First-principles data

ZrBr$_2$ (No. 148); PET-MAD-S 1.6 (machine-learned potential); volume: 28.3 Å³ per atom